formula  symmetry  system  theory  remark  result
amorphous InGaZnO4 (cooled at 270 K/ps)  -  Zn atom (neighbours O at 1.92, 1.95, 2.07 and 2.13 Å; nearest metal Zn at 2.71 Å), defect-free, quenched sample 3  r2SCAN meta-GGA  not checked against measurements; a learned potential made the glass  initial-state Zn 1s core-level binding energy shift relative to the Zn average in the defect-free film 0.22 eV
anatase TiO2 co-doped with 1 Dy and 1 Ta on Ti sites per 8 formula units  -  space group P1, fully optimized lattice, most stable atomic arrangement found, axes referred to ideal anatase with a ≤ b  r²SCAN+rVV10  not checked against measurements; functionals disagree on whether it's polar; the cell is polar, so this may be a frozen ferroelectric's response; includes local shifts around the defects  ionic polarization P_ion (nominal charges) 5.0 μC cm⁻²
3C polytype of SiC (F-43m) in which indium substitutes for 1.56% of the carbon atoms (7.6×10²⁰ dopants per cm³)  -  regularly spaced neutral dopants, constrained to the pristine r2SCAN cell, no SO coupling  r2SCAN meta-GGA  not checked against measurements  calculated change in E_g with doping (host-like valence edge to host-like conduction edge) 0.122 eV
amorphous oxide with a metal composition of In:Ga:Zn = 1:1:4  -  Ga atom (bonded to 5 O at 1.87 to 2.04 Å), defect-free, melt-quenched sample 3  r²SCAN with semicore states  such values missed their lab check; a learned potential made the glass  ⁷¹Ga C_Q -14.1 MHz
gas-phase dissociative ionization e⁻ + SnMeEt → SnEt + CH3⁺ + 2 e⁻  -  -  B2GP-PLYP-D3(BJ)//ωB97X-D3(BJ)  not checked against measurements  0 K thermochemical limit for the reaction 12.10 eV
O-substituted PtSi(011) (Si-terminated, one Si → O, site depth 3.1 Å)  -  lattice constants ordered b < a < c, oxygen displaced from the site upon relaxation  BEEF-vdW on rescaled rev-vdW-DF2 geometries  the same calculation in rev-vdW-DF2 missed its lab check on pure metals; a whole plane shifted sideways, so it may depend on the slab's size  substitution energy of O for Si (O referenced to gas-phase H2O minus H2, Si to solid Si) 2.07 eV; energy change on moving the impurity to this site from an equivalent site 5.1 Å below the surface -0.65 eV
α-quartz SiO2  P3221  N on O's site, charge 0, spin 1/2, about C1 symmetry  DD-PBE0 on HSE06 geometries  -  net spin magnetization summed over all N sites 0.90 electrons; net spin magnetization summed over all O sites 0.08 electrons; net spin magnetization summed over all Si sites 0.02 electrons
free-standing (101) slab of tetragonal (P42/nmc) HfO2 with 5 cation layers  -  hkl for a 3.6 × 3.6 × 5.2 Å cell, 1 O_ads (peroxo) per 45 Å² cell per side  r²SCAN+rVV10  not checked against measurements  surface stress component parallel to the 7.13 Å lattice vector (positive = tensile) 2.80 N/m; in-plane surface stress normal to the 7.13 Å lattice vector (positive = tensile) 4.22 N/m; absolute off-diagonal component of the surface stress tensor, with one axis along the 7.13 Å cell edge 0.59 N/m
BH adlayer on the Pt(111) surface  -  slab area 1.29 × 10⁻¹⁴ cm² per cell  rev-vdW-DF2  -  average formation energy per adsorbed species at 14.8 per square nanometre, relative to BH3 and H2 in the gas phase -1.72 eV
gas-phase reaction BHF2 → BF + HF  -  -  transition-state theory on r²SCAN-D4//PBE0-D3(BJ) with Lindemann falloff  the same calculation in ωB97M-V missed its lab check on main-group rates  lg(k/s⁻¹) at 300 °C in 100 Pa of N2 -25.7
the transition state of the gas-phase ligand exchange SiF4 + Al(CH3)3 → SiF3CH3 + Al(CH3)2F  -  singlet path  ωB97X-D3(BJ)  -  imag. freq. (abs. value) 177 cm^-1; Hirshfeld fragment charge (first reactant) -0.02 e
β-SiC  -  substitutional Mo on the Si site, global-minimum configuration found for each charge state  HSE06 hybrid DFT  not checked against measurements  CTL (+2/+1) referenced to the valence band edge, cell volume changed hydrostatically by -1.5% 0.643 eV; CTL (+2/+1) referenced to the valence band edge, cell volume changed hydrostatically by +1.5% 0.601 eV; ε(+2/+1) − E_VBM at -2% (001) biaxial strain, lowest-energy orientation 0.507 eV; ε(+2/+1) − E_VBM at +2% (001) biaxial strain, lowest-energy orientation 0.389 eV; defect level E(+2/+1) − E_v in the most stable orientation, uniaxially stressed along [110] to -1% strain 0.544 eV; defect level E(+2/+1) − E_v in the most stable orientation, uniaxially stressed along [110] to +1% strain 0.562 eV
clean ruthenium (0001) surface  -  reaction Ru(cymene)(chd) → C16H21Ru* + H* (by C-H scission; Ru(cymene)(chd) = (1,3-cyclohexadiene)(p-cymene)ruthenium) at a full inhibitor layer of acetylacetone (enol) (bound by Hacac → C5H7O2* + ½ H2; 2.5 per nm²), less one molecule per cell,, A = 1.57 nm², P = 10 Pa  transition-state theory on r²SCAN+rVV10  not checked against measurements; a spectator ligand has slipped on or left its metal; assumes that the H is carried off; other bonds change too; the top may be a constrained point on the way into the layer; with estimated vibrations  log₁₀ of the net reaction rate per surface site (s⁻¹) at 150 °C, side reactions ignored 2.4; log₁₀ of the net reaction rate per surface site (s⁻¹) at 250 °C, side reactions ignored 1.4; log₁₀ of the net reaction rate per surface site (s⁻¹) at 350 °C, side reactions ignored 0.7
gaseous Ga(CH3CH)(C2H5)2  -  -  ωB97X-D3(BJ)  -  net dipole moment 0.57 D
gas-phase OH elimination from TaO(OH)⁻ yielding TaO⁻  -  -  ωB97M-V//ωB97X-D3(BJ)  not checked against measurements  reaction energy for dissociation at 0 K 5.40 eV
glassy Al2SiO5  -  reaction Si-O + HF → Si-F + H-O of one molecule with one Si-O bond, one site chosen for a low-lying TS, bond length 1.58 Å, attacked Si neighbors: 4 O, leaving O neighbors: 1 Si + 1 Al, Si–O–Al angle: 142°  PBE0-D3(BJ) on r²SCAN+rVV10 geometries  barely checked against measurements; a learned potential made the glass; other bonds change too; probably about 0.2 eV too low, to judge by coupled cluster on molecules; the search is unsure in glasses with a metal; the highest of 4 saddles; the H passes by way of another atom; the attacked bond doesn't fully break  E_TS (vs. free gas + empty glass) 0.02 eV; reaction barrier measured from the molecule's most stable state beside the bond 0.61 eV
solid Zr(C5H4SiMe3)(C7H7) (C5H4SiMe3 has SMILES C[Si](C)(C)c1cc[cH-]c1, C7H7 has SMILES C1=CC=C[CH-]C=C1)  -  molecular crystal, space group P21/c, 4 formula units per primitive cell  rev-vdW-DF2  this method missed its lab check on differences between like compounds; melting and decomposition are ignored; this method overstates metal-organics' vapor pressures, on average over tenfold; this functional's sublimation energies depend on the pseudopotentials  log10 vapour pressure (Pa) at 25 °C -2.9; log10 vapour pressure (Pa) at 75 °C -0.1; log10 vapour pressure (Pa) at 125 °C 2.0; log10 vapour pressure (Pa) at 175 °C 3.6; temperature for a sublimation pressure of 1 Torr 401 K
SiF2I* → SiF2* + I* on Ni/Si-terminated NiSi(111)  -  -  r²SCAN+rVV10//rev-vdW-DF2  not checked against measurements  energy of reaction with all species adsorbed separately -0.59 eV
vapor-phase conversion of PtCl2(CO)2 and SiH3 into PtCl(CO)2 and SiH3Cl by an abstraction mechanism  -  -  CCSD(T)//ωB97X-D3(BJ)  the same calculation in ωB97M-V missed its lab check on activation energies; strong spin-orbit coupling is left out; its basis overbinds saddles with such heavy atoms, so the barrier is probably too low  H(TS) − H(separated reactants) at 298 K on the doublet (S = 1/2) surface -49.3 kJ/mol
Si(111), with one H on each top Si atom  -  etch step (*Si)SiI3 + HCl(g) → *SiH + SiI3Cl(g) (HCl breaking the last Si-Si back bond), 1.15 nm² cell  rev-vdW-DF2//r²SCAN+rVV10  not checked against measurements  adsorption energy ΔE_ads of the unreacted species (more negative = more strongly bound) -0.24 eV; ΔE (separated reactants → separated products) -0.26 eV; relative energy of the adsorbed product state (separated reactants = 0) -0.67 eV; E_des of the gaseous product 0.41 eV
reaction H2O + Si(OH)(OSiH3)(NHSiH3)2 → SiH3(OH) + Si(OH)2(NHSiH3)2 in aqueous solution  -  non-ionized species at 1 mol·L⁻¹ in pure water, solvent not modeled explicitly  r²SCAN-D4/SMD//B3LYP-D4  checked against only a few measurements  Gibbs free energy of reaction at 25 °C 7.0 kJ/mol
non-crystalline Si3N4 with 4.3 surface NH2 and 4.3 surface NH per square nanometer  -  reaction Ru(chd)(CO)3 → Ru(chd)(CO)2* + CO (Ru(chd)(CO)3 = tricarbonyl(1,3-cyclohexadiene)ruthenium) at a full inhibitor layer of butanal (bound by butanal → C4H8O*; 0.9 per nm²), A = 1.16 nm², P = 10 Pa  transition-state theory on rev-vdW-DF2//r²SCAN+rVV10  not checked against measurements; an unconfirmed saddle; its edge-sharing tetrahedra may be unusually reactive; one patch of a glass that a learned potential made; the slab has a lower form; with estimated vibrations  log₁₀ of the net reaction rate per surface site (s⁻¹) at 150 °C, side reactions ignored -11.9; log₁₀ of the net reaction rate per surface site (s⁻¹) at 250 °C, side reactions ignored -9.8; log₁₀ of the net reaction rate per surface site (s⁻¹) at 350 °C, side reactions ignored -8.4
Cl/Si(001)-(2×1)  -  reaction GeCl2(g) + Cl* → GeCl3* (insertion in a surface bond) at a surface Ge atom next to Ge, slab model with a 2.36 nm² lateral cell  ωB97M-V//r²SCAN+rVV10  not checked against measurements  transition-state energy relative to the adsorbed state 0.84 eV; apparent barrier referenced to separated reactants 0.44 eV; reverse activation energy 1.11 eV; energetic span of the reaction path (largest rise from any state to a later one) 0.84 eV
amorphous In-Ga-Zn oxide (In:Ga:Zn = 3:1:2)  -  Zn atom (bonded to 4 O at 1.98 to 2.09 Å), defect-free, quenched sample 1  r2SCAN meta-GGA  such values missed their lab check; a learned potential made the glass  C_Q(⁶⁷Zn) 25.2 MHz; asymmetry parameter of the nuclear quadrupole interaction 0.70
a-In-Ga-O (cation ratio In:Ga = 1:2)  -  In atom (neighbours O at 2.03, 2.06, 2.10 and 2.16 Å; nearest metal Ga at 3.19 Å; 4.99 Å from the defect) at an O vacancy (charge +1; the missing O was bonded to 1 In and 2 Ga; nearest metals In at 1.9 Å, Ga at 1.9 Å, Ga at 2.3 Å, Ga at 3.1 Å and Ga at 3.7 Å)  LAK on r²SCAN geometries  not checked against measurements; a learned potential made the glass; the isotropic part lacks core polarization; this form is never the stable one in HSE06  isotropic hyperfine parameter a for In-115 91.0 MHz; ¹¹⁵In HFCC (smallest-magnitude principal component) 87.0 MHz; middle eigenvalue of the In-115 hyperfine matrix (ordered by magnitude) 87.0 MHz; ¹¹⁵In hyperfine coupling tensor principal component (largest in magnitude) 100 MHz
the gas-phase ion-pair formation e⁻ + GeH(SiH3) → GeH⁺ + SiH3⁻ + e⁻  -  -  r²SCAN-D4//ωB97X-D3(BJ)  not checked against measurements  0 K thermochemical limit for the reaction 9.04 eV
a-Ga-Zn-O (cation ratio Ga:Zn = 2:1)  -  O atom (bonded to 2 Ga and 1 Zn; 3.01 Å from the defect) at an O vacancy holding one H (charge -1; as H on metal; the missing O was bonded to 3 Ga; nearest metals Ga at 1.4 Å, Ga at 1.6 Å, Ga at 2.2 Å, Ga at 3.4 Å and Zn at 3.4 Å)  HSE06 on r²SCAN geometries  such values missed their lab check; a learned potential made the glass; metals trap two of the electrons, and in HSE06 such forms are almost never as stable as charge +1  ¹⁷O quadrupole coupling C_Q (eQV_zz/h) 5.89 MHz
third transition state in the aqueous cleavage of the Si-O bond of Si(OH)2F-OH by HF with H3O⁺  -  3 further explicit waters, etchant at 1 mol/L, its parts already together, associative path; at this point: Si-O breaks  ωB97M-V/SMD//B3LYP-D4  -  Wiberg index of the scissile Si–O bond to the leaving group 0.12; IAO atomic charge at the Si centre 2.05 e; net atomic charge of the leaving O from IAO population analysis -0.78 e
substitutional As on the Si site 4.5 Å below the Mo/Si-terminated (110) surface of tetragonal MoSi2  -  -  RPBE on rescaled rev-vdW-DF2 geometries  the same calculation in rev-vdW-DF2 missed its lab check on pure metals  E_form(As_Si) with respect to AsH3(g) − 3/2 H2(g) and solid Si 0.51 eV
hydroxylated w-ZnO(0001) with a bridging OH coverage of 5.6 nm⁻²  -  O atom (in C2H5O3Zn; bonded to C and O) of the adsorbed product of the step O-ZnEt* + O3 → O-Zn(OOOEt)* (earlier: ZnEt2 binds at O-H and loses Et as C2H6), at a coverage of 0.92/nm²  r²SCAN on r²SCAN+rVV10 geometries  the slab has an unscreened polarization field; the product may have lower forms  Bader effective charge of oxygen in the ground state -0.64 e
Si3Ge:P (space group P-4m2, 4.17% of Si sites, [P] = 1.5×10²¹ cm⁻³)  -  ordered alloy, periodic array of neutral dopants, site beside 4 Si, at the undoped r2SCAN lattice, site symmetry -42m, no spin-orbit coupling  HSE06 on r²SCAN geometries  not checked against measurements; another form is close in energy, and other methods may prefer it; the sampled k-points may miss some valleys  penetration of the Fermi level into the conduction band of the impurity-free host with as many electrons in a uniform positive background 0.549 eV
the reaction Rh(EtCp)(cod)* + H* → Rh(cod)* + EtCpH* on Rh(111)  -  EtCpH: 1-ethylcyclopentadiene, cod: 1,5-cyclooctadiene  rev-vdW-DF2  this method puts whole depositions too far uphill  energy of reaction with all species adsorbed separately -1.50 eV